Within HSEsol, RuPdGa2 (space group P4/mmm) is found to have a calculated E_g of 0.0 eV.
Within PET-OMat-S (machine-learned potential), a (100)-oriented surface of Ag7Al (space group I4/mmm) (thickness t = 4.0 Å) is found to have an E_surf of 0.9 J m-2.
Neutral interstitial Mg (Mg_i) in SrMg2WN4 (space group Pmn21) (32-site supercell) was studied in r2SCAN0, where its calculated widest gap in the density of states around E_F equals 2.284 eV and its calculated E_LUMO − E_HOMO equals 1.565 eV.
Within r²SCAN, ordered Cd1.5Zn0.5SnO4 (space group Imm2) is found to have a calculated widest gap in the density of states around E_F of 0.972 eV and a calculated E_LUMO − E_HOMO of 0.972 eV.
Pb substituting for Cd (site 2 of 2) in MgCd2Te3 (space group Cc) (1 in 12) was studied in LDA (remark: doubtful: it includes the strain energy of another functional's geometry), where its ΔE_sub equals 0.9 eV.
Sn4Ge2PbSi (space group Cm) was studied in GFN1-xTB (tight binding), where its cell volume per atom equals 31 Å3/atom.
Neutral P on the Au site (PAu) in La2Pd3AuP4 (space group P-4m2) (40 atoms per supercell, pure elements as reference) was studied in r2SCAN+SOC (remark: doubtful: it includes the strain energy of another functional's geometry), where its formation enthalpy equals 1.0 eV.
Sb on the In site (SbIn) (site 2 of 2) in ordered In0.75Al0.25As (space group R-3m) (1 of 12 replaced) was studied in GGA-PBEsol, where its average DOS within approximately ±0.4 eV of the Fermi level equals 0.457 states/eV per atom.
Within r2SCAN+rVV10, Fe2CoNi3 (space group Cmmm) is found to have an average DOS within approximately ±0.4 eV of the Fermi level of 0.550 states/eV per atom, a spin polarisation near the Fermi level of -53.49 % and a max. atomic spin moment m_s of 3.041 μ_B.
ordered Zr2CSi0.5Sn0.5 (space group P-6m2) was studied in HSE06, where its average DOS within approximately ±0.4 eV of the Fermi level equals 0.284 states/eV per atom.
SrRuPb2O6 (space group P21/c) was studied in SevenNet-l3i5 (machine-learned potential), where its bulk modulus K equals 74 GPa.
Within HSE06, the (100) surface of ScZrAl (space group I4mm) (11.0 Å film) is found to have a calculated E_g of 0.0 eV.
Within r2SCAN+D3(BJ), a (11-20)-oriented surface of hafnium(IV) nitride (space group R-3m) (thickness t = 6.8 Å) is found to have an electron affinity of 2.2 eV.
Within r²SCAN, S on the O site (SO) in 2H-copper aluminum oxide (space group P63/mmc) (1 of 16 replaced) (remark: doubtful) is found to have a ΔE_sub of 5.0 eV.
Within GGA-PBEsol, a neutral Pt vacancy in Ba2Pt6GaGe (space group R-3m) (30-atom cell, from the pure elements) is found to have a formation enthalpy of 1.1 eV.
Within PET-OMat-S (machine-learned potential), Cu2Co2Al7 (space group C2/m) is found to have a cell volume per atom of 14 Å3/atom.